First-principles data

[DFT (PBE)] tetragonal BaRhSF (P4/nmm, #129): magnetic moment = 0.26 μB per atom
[DFT (PBE)] Be3Al4O9 (Cm): heat of formation = -2.79 eV atom⁻¹
[r2SCAN meta-GGA] W3Re (Pm-3n): magnetic moment = 0.00 μB per atom
[DFT (PBE)] monoclinic tantalum copper silicide Ta5Cu3Si4 (Cm, #8): heat of formation = -0.40 eV atom⁻¹
[r2SCAN+rVV10] monoclinic rubidium silver sulfide RbAg3S2 (C2/m, #12): G = 16 GPa, modulus of elasticity in tension = 41 GPa
[a test of r2SCAN's magnetic order (no splitting calculated)] trigonal Mn2TlSbTe (P3m1, #156): mean AM spin splitting at the HSE06 level = 0.000 eV
[DFT (PBEsol)] hexagonal sodium europium zinc oxide NaEuZnO3 (P6_3mc, #186): Hubbard-I f-to-conduction-band excitation energy = 7.5 eV
[r2SCAN meta-GGA] L21 MgNi2Sn: magnetic moment = 0.00 μB per atom
[HSE06 hybrid DFT] TlBaBiSnTe5 (Cmc21): calculated direct gap E_g^dir = 0.17 eV
[r2SCAN meta-GGA] tetragonal NiAs2O4 (P4_2/mbc, #135): ρ = 4.74 g/cm^3, energy above the convex hull of competing phases = -35 meV atom⁻¹, cohesion energy = 4.38 eV atom⁻¹
[r2SCAN meta-GGA] CsCl-type YTl, element: Tl: binding energy E_b of the least strongly bound thallium atom = 1.11 eV, volume occupied by the most loosely bound thallium atom = 11.4 Å^3, change in total magnetization of the cell upon extraction of one thallium atom = 2.61 μ_B
[DFT (PBE)] monoclinic thallium niobium chloride TlNbCl6 (C2/c, #15): ρ = 3.17 g/cm^3, energy above the convex hull of competing phases = -33 meV atom⁻¹, cohesion energy = 3.49 eV atom⁻¹
[r2SCAN+rVV10] trigonal NaMn2AsTe (P3m1, #156): heat of formation = -0.63 eV atom⁻¹
[DFT (PBE)] cubic Pu-Pt compound PuPt3 (Pm-3m, #221): maximum local magnetic moment = 4.42 μ_B, magnetic polarization J = 0.71 T, magnitude of the spin polarization at the Fermi level = 92 %, ferromagnetic stabilization energy relative to the lowest competing magnetic order = 5 meV per magnetic atom
[HSE06 hybrid DFT] tetragonal BiTe2O5Br (P4/mmm, #123): calculated band-gap energy = 1.63 eV
[HSE06 hybrid DFT] YBiTe3 (R-3m): calculated band-gap energy = 1.40 eV
[r2SCAN meta-GGA] half-Heusler TaCoSb: cell volume per atom = 17.4 Å³ per atom
[r2SCANh] LiInSe2 (R-3m): cell volume per atom = 21.5 Å³ per atom
[r2SCAN+U] K2LiCrF6 (Fm-3m): ρ = 3.33 g/cm^3, energy above the convex hull of competing phases = -51 meV atom⁻¹
[r2SCAN meta-GGA] rhombohedral iron chromium sulfide FeCr3S6 (R3, #146): stabilisation energy of non-collinear magnetic order with respect to the lowest-energy collinear order = 0.0 meV per magnetic atom, frozen-geometry noncollinear (NCL) energy gain = 0.0 meV per magnetic atom, noncoplanar stabilization energy relative to the most stable coplanar or collinear spin configuration = 0.0 meV per magnetic atom, stabilization energy of the most stable spin configuration found, collinear or not, relative to the trial's own configuration = 0.0 meV per magnetic atom, net magnetization per magnetic atom after relaxation of the spin directions = 1.00 μ_B, magnetisation with non-collinear order allowed = 0.25 T
[r2SCAN meta-GGA] rhombohedral CsFe(CO3)2 (R-3, #148): ρ = 3.65 g/cm^3, cohesion energy = 5.42 eV atom⁻¹
[r2SCAN meta-GGA] K3MnN3 (C2/m): magnetic moment = 0.00 μB per atom
[r2SCAN meta-GGA] La2MgReO6 (P21/c): heat of formation = -2.96 eV atom⁻¹
[r2SCAN+rVV10] Cs2PbMgBr6 (Fm-3m): cell volume per atom = 35.2 Å³ per atom